Calculated properties

DFT-HSE06 run on pyrite-type MgSe2, N on the Se site (remark: further charges may be stable) finished: donor level (+1/0) above Ev = 0.15 eV, donor level (+1/0) below Ec = 2.49 eV, acceptor level (0/-1) above Ev = 0.52 eV, acceptor level (0/-1) below Ec = 2.12 eV